Simulation summary

According to HSE06-D3(BJ)//r2SCAN+rVV10, the reaction O-H* + Hf(NEtMe)4 → O-Hf(NEtMe)3* + HNEtMe (Hf(NEtMe)4 = tetrakis(ethylmethylamido)hafnium) at a full inhibitor layer of aniline (bound by aniline + OH* → C6H6N* + H2O; 4.2 per nm²), less one molecule per cell, on non-crystalline HfO2 with 6.7 surface OH groups per square nanometer (1.19 nm² supercell) (remark: not checked against measurements; a surface atom is drawn up, over an unknown barrier; an unconfirmed saddle; one patch of a glass that a learned potential made) has a TS energy relative to separated reactants of 0.29 eV and an inhibitor-induced shift in transition-state energy (inhibited minus uninhibited surface, each at its best site) of 2.48 eV.
According to r2SCAN+rVV10, the reaction [C5HF6O2]* + MoO2Cl2 → Cl* + [C5HF6O2]MoO2Cl at a full inhibitor layer of hexafluoroacetylacetone (enol) (bound by Hhfac + NH2* → C5HO2F6* + NH3; 1.7 per nm²), less one molecule per cell, on a-Si3N4 surface bearing 4.3 NH2 groups and 4.3 NH groups per nm² (1.16 nm² supercell) (remark: not checked against measurements; its edge-sharing tetrahedra may be unusually reactive; one patch of a glass that a learned potential made; the slab has a lower form) has a TS energy relative to separated reactants of 1.27 eV, an activation barrier from the adsorbed state of 2.48 eV, a ΔE_rxn (separated reactants → adsorbed products) of -0.36 eV and a net reaction energy with reactants and products at infinite separation of 0.48 eV.
According to optB88-vdW//r2SCAN+rVV10, the reaction [CH3O]* + HfCl4 → Cl* + [CH3O]HfCl3 at a full inhibitor layer of trimethoxy(propyl)silane (bound by Si(nPr)(OMe)3 → SiC5H13O2* + CH3O*; 1.7 per nm²) on bare TiN(100) (1.78 nm² cell) (remark: not checked against measurements; from a constrained structure, not a true saddle; the top may be a constrained point on the way into the layer) has a TS energy relative to separated reactants of -0.46 eV.
According to rev-vdW-DF2//r2SCAN+rVV10, the reaction [C2H3O2]* + RuCp2 → C5H5* + [C2H3O2]Ru(C5H5)* (RuCp2 = bis(cyclopentadienyl)ruthenium) at a full inhibitor layer of acetic acid (bound by AcOH → C2H3O2* + ½ H2; 7.6 per nm²) on pristine Ru(0001) (1.57 nm² supercell) (remark: not checked against measurements; from a constrained structure, not a true saddle) has a TS energy relative to separated reactants of 6.03 eV and an activation barrier from the adsorbed state of 6.34 eV.